First-principles data

Within PBE+D3(BJ), an atomically thin sheet of orthorhombic MoTe<sub>4</sub>W (Pmn2<sub>1</sub>) (2 layers thick) is found to have a mean distance to the closest neighbouring atom of 2.740 Å, a thickness between the outermost atoms of 10.98 Å and an average layer-to-layer distance of 6.822 Å. Within GGA-PBEsol, an atomically thin sheet of Cd<sub>2</sub>Cl<sub>3</sub>I<sub>5</sub>Mg<sub>2</sub> is found to have a ΔH<sub>f</sub> of -1.19 eV atom⁻¹. Within GGA-PBEsol, a (0001)-oriented rhombohedral Sb surface (14.7 Å thick film) (remark: doubtful: the k-mesh, or the interpolation on it, may be too coarse) is found to have a work function of 4.25 eV. In the lab, Sb (rhombohedral, R-3m) shows a work function of 4.55 eV. Within GGA-PBE, an atomically thin sheet of rhombohedral CeO<sub>2</sub>S<sub>2</sub>Zr (R3m) (thickness 1 layer) (remark: doubtful) is found to have an IP of 7.47 eV. Within MACE-MPA-0 (machine-learned potential), the C<sub>i</sub> (q = 0) defect in trigonal CNNbTa (P3m1) (supercell size: 36 atoms, reference: pure elements) is found to have an E<sub>form</sub> of 1.96 eV. Within GGA-PBE, Zn5Se2Te3 (R3m) is found to have a bulk modulus of 48 GPa. Within rSCAN, the H<sub>i</sub> (q = 0) defect in L10-ordered FePt (Pt-rich case, periodic cell with 32 atoms) (remark: not the ground state; doubtful: it includes the strain energy of another functional's geometry) is found to have an E<sub>form</sub> of 0.77 eV. Within RPBE, Ti2AlGaO6 (R3) (remark: doubtful: it includes the strain energy of another functional's geometry) is found to have a mixing energy relative to AlGa<sub>3</sub>O<sub>6</sub> and Ti<sub>3</sub>AlO<sub>6</sub> in the R3 structure of 66.48 meV/atom. A sheet of HfTiSe2Te2 (P2/m) (2 layers) was studied in r2SCAN+rVV10, where its work function equals 5.06 eV. a (100)-oriented orthorhombic CNbTaTe surface (Imm2) (8.0 Å thick film) was studied in vdW-DF-cx (remark: doubtful: it includes the strain energy of another functional's geometry), where its surface energy σ equals 1.36 J/m^2. A (110)-oriented slab of O<sub>2</sub>Si (~11 Å thick) was studied in r²SCAN, where its computed minimum direct band gap equals 4.345 eV. Within GGA-PBE, monoclinic GeSb<sub>2</sub>Se<sub>4</sub>SnTe (Cm) is found to have a cell volume per atom of 29.6 Å³ per atom. orthorhombic As<sub>2</sub>CoIrPd<sub>2</sub> (Pmn2<sub>1</sub>) was studied in GGA-PBEsol, where its near-Fermi-level density of states (DOS, window half-width ≈ 0.4 eV) equals 0.433 states/eV per atom. Within r2SCAN+rVV10, a (111)-oriented slab of AuGa<sub>2</sub> (~14 Å thick) is found to have a work function of 4.40 eV. Within PBE+D3(BJ), an atomically thin sheet of rhombohedral Sb<sub>2</sub>Se<sub>2</sub>Te (R3m) (thickness 1 layer) (remark: doubtful) is found to have an IP of 4.91 eV. Within PW91, a (11-20)-oriented rhombohedral AlAsInSb surface (R3m) (8.7 Å thick film) is found to have an IP of 4.81 eV. S substituting for Sb in zinc-blende GaSb (F-43m) (1 in 16) was studied in PBE+D3(BJ), where its computed occupied-unoccupied gap equals 0.000 eV. Within PBE+D3(BJ), an atomically thin sheet of monoclinic Mo<sub>3</sub>S<sub>4</sub>Te<sub>2</sub> (Cm) (2 layers thick) is found to have a computed minimum direct band gap of 0.671 eV. Within r²SCAN, a (100)-oriented orthorhombic O<sub>5</sub>TiW surface (Pmn2<sub>1</sub>) (7.6 Å thick film) is found to have a surface energy σ of 0.57 J/m^2. Within GGA-PBEsol, rhombohedral Al<sub>2</sub>GaInSb<sub>4</sub> (R3m) is found to have an elastic modulus C<sub>44</sub> of 23.20 GPa. Within GGA-PBE, the Va<sub>Pt</sub> (q = 0) defect in fcc Pt (supercell size: 27 atoms, reference: pure elements) (remark: doubtful: it includes the strain energy of another functional's geometry) is found to have an E<sub>form</sub> of 0.27 eV. When Pt (fcc, Fm-3m) is measured, the vacancy formation energy is 1.5 eV. Within GGA-PBE, an atomically thin sheet of As<sub>4</sub>OS<sub>2</sub>Se<sub>3</sub> (remark: doubtful) is found to have an IP of 5.20 eV. Within DFT-LDA, a (111)-oriented Cu3Au-type Pt<sub>3</sub>Zn surface (4.5 Å thick film) is found to have a near-Fermi-level density of states (DOS, window half-width ≈ 0.2 eV) of 1.017 states/eV per atom. Within GGA-PBEsol, a neutral In vacancy in InAlO3 (C2/m) (30-atom cell, from the pure elements) is found to have an E<sub>form</sub> of 9.29 eV.